{"formula": "TlCuMnCl₅", "sg": "C2/c", "xc": "r2SCAN+U+rVV10", "Vzz at the Mn nucleus [×10²¹ V/m²]": -2.90, "EFG asymmetry parameter η at the Mn site": 0.64, "unsigned quadrupole coupling constant (QCC) of Mn [MHz]": 23.1, "position of the highest-frequency peak in the manganese NQR spectrum [MHz]": 6.50}
{"formula": "RbK₃(SeO₄)₂", "sg": "P3̄m1", "xc": "r²SCAN", "Vzz at the Rb nucleus [×10²¹ V/m²]": -7.08, "EFG asymmetry parameter η at the Rb site": 0.00, "unsigned quadrupole coupling constant (QCC) of Rb [MHz]": 22.9, "position of the highest-frequency peak in the rubidium NQR spectrum [MHz]": 11.4, "Vzz at the Se nucleus [×10²¹ V/m²]": -1.71, "EFG asymmetry parameter η at the Se site": 0.00}
{"formula": "LaRhAs", "sg": "P6₃/mmc", "xc": "r²SCAN", "Vzz at the As nucleus [×10²¹ V/m²]": -4.87, "EFG asymmetry parameter η at the As site": 0.00, "unsigned quadrupole coupling constant (QCC) of As [MHz]": 36.6, "position of the highest-frequency peak in the arsenic NQR spectrum [MHz]": 18.3}
{"formula": "C₄H₁₂BKO₁₂Sr", "sg": "P1", "xc": "r2SCAN+rVV10", "Vzz at the K nucleus [×10²¹ V/m²]": 1.84, "EFG asymmetry parameter η at the K site": 0.99, "unsigned quadrupole coupling constant (QCC) of K [MHz]": 2.68, "position of the highest-frequency peak in the potassium NQR spectrum [MHz]": 1.54, "Vzz at the Sr nucleus [×10²¹ V/m²]": 4.41, "EFG asymmetry parameter η at the Sr site": 0.29}
{"formula": "Ba3Bi2MnO9", "sg": "P-3m1", "xc": "r2SCAN+U", "Vzz at the Bi nucleus [×10²¹ V/m²]": -3.02, "EFG asymmetry parameter η at the Bi site": 0.59, "unsigned quadrupole coupling constant (QCC) of Bi [MHz]": 30.8, "position of the highest-frequency peak in the bismuth NQR spectrum [MHz]": 4.98}
{"formula": "Pd8InSn2", "sg": "C2/m", "xc": "r²SCAN", "Vzz at the In nucleus [×10²¹ V/m²]": -6.60, "EFG asymmetry parameter η at the In site": 0.07, "unsigned quadrupole coupling constant (QCC) of In [MHz]": 123, "position of the highest-frequency peak in the indium NQR spectrum [MHz]": 20.5, "Vzz at the Sn nucleus [×10²¹ V/m²]": 9.18, "EFG asymmetry parameter η at the Sn site": 0.91}
{"formula": "TaMnRu₂", "sg": "P4/mmm", "xc": "r²SCAN", "Vzz at the Ta nucleus [×10²¹ V/m²]": 3.47, "EFG asymmetry parameter η at the Ta site": 0.01, "unsigned quadrupole coupling constant (QCC) of Ta [MHz]": 266, "position of the highest-frequency peak in the tantalum NQR spectrum [MHz]": 57.1, "Vzz at the Mn nucleus [×10²¹ V/m²]": 1.18, "EFG asymmetry parameter η at the Mn site": 0.09}
{"formula": "HfSnSi₂O₇", "sg": "C2", "xc": "r²SCAN", "Vzz at the Hf nucleus [×10²¹ V/m²]": -17.5, "EFG asymmetry parameter η at the Hf site": 0.47, "unsigned quadrupole coupling constant (QCC) of Hf [MHz]": 1425, "position of the highest-frequency peak in the hafnium NQR spectrum [MHz]": 298, "Vzz at the Sn nucleus [×10²¹ V/m²]": 14.9, "EFG asymmetry parameter η at the Sn site": 0.53}
{"formula": "antimony monohydride", "sg": "C2/m", "xc": "r2SCAN+rVV10", "Vzz at the Sb nucleus [×10²¹ V/m²]": -13.7, "EFG asymmetry parameter η at the Sb site": 0.02, "unsigned quadrupole coupling constant (QCC) of Sb [MHz]": 180, "position of the highest-frequency peak in the antimony NQR spectrum [MHz]": 53.9, "Vzz at the H nucleus [×10²¹ V/m²]": 3.22, "EFG asymmetry parameter η at the H site": 0.00}
{"formula": "Mn3Fe", "sg": "Pmm2", "xc": "r²SCAN", "Vzz at the Fe nucleus [×10²¹ V/m²]": -1.67, "EFG asymmetry parameter η at the Fe site": 0.80}
{"formula": "Ta₂NbW", "sg": "P4/mmm", "xc": "r²SCAN", "Vzz at the Ta nucleus [×10²¹ V/m²]": 1.58, "EFG asymmetry parameter η at the Ta site": 0.00, "unsigned quadrupole coupling constant (QCC) of Ta [MHz]": 121, "position of the highest-frequency peak in the tantalum NQR spectrum [MHz]": 26.0, "Vzz at the Nb nucleus [×10²¹ V/m²]": -0.45, "EFG asymmetry parameter η at the Nb site": 0.00}
{"formula": "ScPd₆Ag", "sg": "P4/mmm", "xc": "r²SCAN", "Vzz at the Sc nucleus [×10²¹ V/m²]": -0.43, "EFG asymmetry parameter η at the Sc site": 0.00, "unsigned quadrupole coupling constant (QCC) of Sc [MHz]": 2.27, "position of the highest-frequency peak in the scandium NQR spectrum [MHz]": 0.487, "Vzz at the Ag nucleus [×10²¹ V/m²]": 0.37, "EFG asymmetry parameter η at the Ag site": 0.00}
{"formula": "Y₂MoRu₅B₂", "sg": "P4/mbm", "xc": "r²SCAN", "Vzz at the Y nucleus [×10²¹ V/m²]": 11.1, "EFG asymmetry parameter η at the Y site": 0.39, "Vzz at the Mo nucleus [×10²¹ V/m²]": -3.64, "EFG asymmetry parameter η at the Mo site": 0.00, "unsigned quadrupole coupling constant (QCC) of Mo [MHz]": 1.93, "position of the highest-frequency peak in the molybdenum NQR spectrum [MHz]": 0.580}
{"formula": "BaSeS₂", "sg": "C2/c", "xc": "r2SCAN+rVV10", "Vzz at the S nucleus [×10²¹ V/m²]": 27.3, "EFG asymmetry parameter η at the S site": 0.17, "unsigned quadrupole coupling constant (QCC) of S [MHz]": 45.8, "position of the highest-frequency peak in the sulfur NQR spectrum [MHz]": 23.0}
{"formula": "silver hexafluorogermanate", "sg": "P2₁/c", "xc": "r²SCAN", "Vzz at the Ag nucleus [×10²¹ V/m²]": -2.68, "EFG asymmetry parameter η at the Ag site": 0.74, "Vzz at the Ge nucleus [×10²¹ V/m²]": -0.41, "EFG asymmetry parameter η at the Ge site": 0.85, "unsigned quadrupole coupling constant (QCC) of Ge [MHz]": 1.94, "position of the highest-frequency peak in the germanium NQR spectrum [MHz]": 0.304}
{"formula": "Ba3NiZn3", "sg": "C2/m", "xc": "r²SCAN", "Vzz at the Ni nucleus [×10²¹ V/m²]": -1.98, "EFG asymmetry parameter η at the Ni site": 0.73, "unsigned quadrupole coupling constant (QCC) of Ni [MHz]": 7.74, "position of the highest-frequency peak in the nickel NQR spectrum [MHz]": 4.20}